DFT results

We ran r2SCAN+rVV10 on monoclinic Ba₃Pd₂Bi₄ [No. 12] and found that its worst-axis ρ0λ is 62.9 ×10⁻¹⁶ Ω m².
We ran r2SCAN meta-GGA on orthorhombic BaNi₂Cu₃ [No. 63] and found that its worst-axis ρ0λ is 35.0 ×10⁻¹⁶ Ω m².
When La3GeSe2 [Immm] is calculated with r2SCAN+rVV10, the worst-axis ρ0λ is 31.7 ×10⁻¹⁶ Ω m².
We ran r2SCAN meta-GGA on CaLaCu2Ge4 [Amm2] and found that its worst-axis ρ0λ is 33.1 ×10⁻¹⁶ Ω m².
We ran r2SCAN meta-GGA on hexagonal MgAl₂ [No. 194] and found that its worst-axis ρ0λ is 13.8 ×10⁻¹⁶ Ω m².
When hexagonal Mg₅Au₃Zn [No. 193] is calculated with r2SCAN meta-GGA, the worst-axis ρ0λ is 13.7 ×10⁻¹⁶ Ω m².
When Nb4CoNi [P4/mcc] is calculated with r2SCAN meta-GGA, the worst-axis ρ0λ is 13.0 ×10⁻¹⁶ Ω m².
We ran r2SCAN meta-GGA on orthorhombic Pd₂Au₅Ga [No. 55] and found that its worst-axis ρ0λ is 20.2 ×10⁻¹⁶ Ω m².